RPBE//rev-vdW-DF2 run on the reaction HCN* → CH* + N* on Ru(0001) precovered with 5.9 N per nm², 1.02 nm² cell (remark: the barrier may be too high, as the path starts above the reactants' lowest state) finished: forward activation barrier from the adsorbed reactant = 1.18 eV, E_a of the reverse step, with the products adsorbed apart as the reference = 1.52 eV, ΔΔE_TS (covered − clean, each vs. gas phase) = 1.38 eV